Computed values

Compound & Space group & Case & Theory & Remark & Result \\
\hline
the aqueous cleavage of the Si-H bond of Si(SiH3)F2-H (a cluster model of silicon) by HF with H3O⁺ & - & 3 further explicit waters, etchant at 1 mol/L, its parts already together, associative path & B3LYP-D4/C-PCM & this method missed its lab check & ΔG at 25 °C from the lower to the upper of the two points defining the ωB97M-V barrier 80.2 kJ mol⁻¹ \\
the reaction Ru(dmpd)2* → Ru(CH3C(CH)CHC(CH2)CH3)(dmpd)* + H* on Ru(0001) precovered with 5.0 H per nm² & - & 1.59 nm² cell, dmpd: 2,4-dimethylpentadienyl & rev-vdW-DF2 & this method missed its lab check on clean surfaces' barriers; the search may have missed a lower arrangement of the layer; any barrier to entering the layer is left out & apparent activation energy relative to the gas-phase reactant -1.11 eV \\
c-Si & - & bismuth–nitrogen defect pair (Bi$_{\mathrm{Si}}$–N$_{\mathrm{i}}$), minimum-energy configuration at every charge state & DD-r²SCAN & - & algebraically smallest eigenvalue of P$_{ij}$, the elastic dipole tensor, in the +2 charge state with E$_F$ at the valence-band edge (positive if the crystal expands) 2.1 eV; second-largest principal value of the elastic dipole tensor P$_{ij}$ at q = +2 with the Fermi level at the valence band edge (positive sign for expansion) 15.8 eV; highest elastic dipole principal value for the defect with charge +2, Fermi level at the top of the valence band (expansion positive) 23.9 eV \\
bare RuAl(110) & - & ordered monolayer of the carboxylic acid C8H8O2 (R-COOH → RCOO* + ½ H2, R = benzyl), 3.99 molecules per nm², 2 per cell & rev-vdW-DF2 & r2SCAN+rVV10's magnetism here may be an artefact & mean molecule–substrate bond count 2 per molecule; average O(molecule)–Al(surface) bond distance 1.90 angstrom; average O(molecule)–Ru(surface) bond distance 2.13 angstrom \\
4H-SiC & P63mc & S on C's site next to Ti on Si's site, 4H polytype, charge +1, spin 1/2, on the quasi-cubic site of C and the quasi-cubic site of Si, about Cs symmetry, nucleus: S with 3 Si at 2.17 to 2.19 Å and 1 Ti at 2.39 Å, part of the defect, 2.39 Å from the atom with the most spin & PBEsol on HSE06 geometries & not fully relaxed & e²Qq/h of ³³S 7.24 MHz; spin density integrated over the atom's Voronoi cell 0.041 electrons \\
extra Mn atom in porous organosilicate dielectric (SiCOH) with 2 CH3 : 3 Si & - & q = 0, cell-to-cell mean & HSE06 on r²SCAN geometries & not checked against measurements; the glass is a bond-switching model & activation barrier for moving 10 Å from the ground-state site 2.09 eV \\
a single Co adatom on two layers of pseudomorphic Ru on Pt(111) & - & - & r²SCAN+rVV10 & the added element's arrangement is assumed & shortest adatom–Ru bond length at the global-minimum site 2.41 angstrom; adsorption height at the most stable site, measured from the clean surface's topmost atom 1.67 angstrom; Bader charge at the most stable site 0.15 e; absolute Hirshfeld spin moment of the adatom at its most stable site 2.25 μ_B; hcp-hollow energy minus fcc-hollow energy -0.247 eV \\
alpha-quartz SiO2 & P3221 & Tc on Si's site, net spin 3 μB at charge 0 and 4 μB at charge -1 & HSE06 & such energies were too low in their lab check & vertical PL energy, conduction band electron captured by the defect at q = 0 1.28 eV; vertical optical transition energy for electron ionization at q = -1 4.45 eV; vertical luminescence energy for valence-band hole capture, initial defect charge -1 3.37 eV; vertical photoionisation energy for hole release from charge state 0 6.54 eV \\